First-principles data

DFT (r2SCAN) predicts that BaMg₄GeAs₂ in P4/mmm has a mass density of 3.89 g cm⁻³, an energy above the convex hull of competing phases of 31 meV atom⁻¹ and an atomization energy per atom of 3.13 eV atom⁻¹.
DFT (r2SCAN) gives Ba2Ti2Nb3O9 in P4/mmm a mass density of 6.35 g cm⁻³, an energy above the convex hull of competing phases of 59 meV atom⁻¹, an atomization energy per atom of 6.56 eV atom⁻¹ and a density of states at the Fermi level of 0.30 per eV per atom.
DFT (r2SCAN) predicts that TlHgF₂ in I4/mmm has a mass density of 9.27 g cm⁻³, an energy above the convex hull of competing phases of 15 meV atom⁻¹ and an atomization energy per atom of 2.68 eV atom⁻¹.
DFT (r2SCAN) gives Li2Si2O5 in Aem2 a mass density of 2.40 g cm⁻³, an energy above the convex hull of competing phases of -2 meV atom⁻¹ and an atomization energy per atom of 5.80 eV atom⁻¹. In the lab, Li2Si2O5 (phase not stated) shows a density of 2.45 g/cm³ (single crystal).
DFT (r2SCAN) predicts that KCuCoS2 in Cccm has a mass density of 3.83 g cm⁻³, an energy above the convex hull of competing phases of -10 meV atom⁻¹ and an atomization energy per atom of 3.83 eV atom⁻¹.
r2SCAN+rVV10 gives VNS4 in P-1 a mass density of 2.53 g cm⁻³, an energy above the convex hull of competing phases of 23 meV atom⁻¹ and an atomization energy per atom of 4.21 eV atom⁻¹.
DFT (r2SCAN) predicts that RuPdSb6 in C2/m has a mass density of 7.58 g cm⁻³, an energy above the convex hull of competing phases of -48 meV atom⁻¹, an atomization energy per atom of 3.49 eV atom⁻¹ and a density of states at the Fermi level of 0.01 per eV per atom.
DFT (r2SCAN) gives MnNi₇H₂ in Fm3̄m a mass density of 8.49 g cm⁻³, an atomization energy per atom of 4.09 eV atom⁻¹ and a density of states at the Fermi level of 0.72 per eV per atom.
r2SCAN+rVV10 gives VMnNi2Sb2 in I-42d a mass density of 7.71 g cm⁻³, an energy above the convex hull of competing phases of 8 meV atom⁻¹, an atomization energy per atom of 4.29 eV atom⁻¹ and a density of states at the Fermi level of 0.63 per eV per atom.
r2SCAN+U predicts that Cs₂NiO₃ in C2/m has a mass density of 4.56 g cm⁻³ and an energy above the convex hull of competing phases of 111 meV atom⁻¹.
DFT (r2SCAN) gives MgAgAu in P3m1 a mass density of 10.43 g cm⁻³, an energy above the convex hull of competing phases of 60 meV atom⁻¹, an atomization energy per atom of 3.01 eV atom⁻¹ and a density of states at the Fermi level of 0.28 per eV per atom.
DFT (r2SCAN) gives CaNi₃B₂ in P6/mmm a mass density of 6.03 g cm⁻³, an atomization energy per atom of 5.09 eV atom⁻¹ and a density of states at the Fermi level of 0.42 per eV per atom.
DFT (PBE) predicts that antiperovskite La₃InN has a mass density of 6.67 g cm⁻³, an atomization energy per atom of 4.93 eV atom⁻¹ and a density of states at the Fermi level of 0.52 per eV per atom. Experiment gives it a density of 6.821 g/cm³ (cubic, calculated from X-ray lattice parameter).
DFT (PBE) gives Na₅AlO₄ (pentasodium aluminate) in Pmmn a mass density of 2.42 g cm⁻³, an energy above the convex hull of competing phases of -3 meV atom⁻¹ and an atomization energy per atom of 3.92 eV atom⁻¹.
DFT (r2SCAN) predicts that K₂MgNbF₆ in Fm3̄m has a mass density of 3.55 g cm⁻³, an energy above the convex hull of competing phases of 182 meV atom⁻¹ and an atomization energy per atom of 4.59 eV atom⁻¹.
DFT (r2SCAN) predicts that Sr₂ScRuO₆ in C2/m has a mass density of 5.47 g cm⁻³, an energy above the convex hull of competing phases of -70 meV atom⁻¹ and an atomization energy per atom of 5.87 eV atom⁻¹.
DFT (r2SCAN) gives CsBiW₂O₈ in P3̄ a mass density of 5.27 g cm⁻³ and an atomization energy per atom of 5.60 eV atom⁻¹.
r2SCAN+U+rVV10 predicts that TlVHBr₂ in Pmn2₁ has a mass density of 5.46 g cm⁻³ and an energy above the convex hull of competing phases of 93 meV atom⁻¹.
DFT (PBE) gives Sr3UO6 in P21/c a mass density of 6.01 g cm⁻³, an energy above the convex hull of competing phases of 22 meV atom⁻¹ and an atomization energy per atom of 6.09 eV atom⁻¹.
DFT (r2SCAN) gives Gd₂HfOs₆ in R3̄m a mass density of 17.18 g cm⁻³, an energy above the convex hull of competing phases of 75 meV atom⁻¹, an atomization energy per atom of 7.28 eV atom⁻¹ and a density of states at the Fermi level of 0.74 per eV per atom.
DFT (r2SCAN) predicts that Mg7Ag in Fm-3m has a mass density of 2.71 g cm⁻³, an energy above the convex hull of competing phases of 62 meV atom⁻¹, an atomization energy per atom of 1.86 eV atom⁻¹ and a density of states at the Fermi level of 0.46 per eV per atom.
DFT (r2SCAN) predicts that NaGeP in P6₃mc has a mass density of 3.25 g cm⁻³, an energy above the convex hull of competing phases of -24 meV atom⁻¹ and an atomization energy per atom of 3.15 eV atom⁻¹.
DFT (PBE) predicts that Gd₃BO₆ in Cmc2₁ has a mass density of 7.39 g cm⁻³, an energy above the convex hull of competing phases of 78 meV atom⁻¹ and an atomization energy per atom of 6.79 eV atom⁻¹.
r2SCAN+D4 gives LuCuTe2 in P3m1 a mass density of 7.59 g cm⁻³ and an energy above the convex hull of competing phases of 41 meV atom⁻¹.